{"formula": "interstitial diffusion of B along the (101) twin boundary of MnP-type NiSi", "xc": "RPBE", "remark": "not checked against measurements", "segregation energy referenced to the identical defect in bulk NiSi (negative values favor segregation) [eV]": -1.91}